First-principles data

When MgCdS$_2$ (R3m, no. 160) (-1.5% biaxial strain in the (0001) plane) is calculated with PBEsol, the mean atomic volume is 23.3 Å³ per atom.
We ran rev-vdW-DF2 on Sc$_2$Pd$_2$AgAu (Amm2, no. 38) and found that its mean atomic volume is 17.6 Å³ per atom.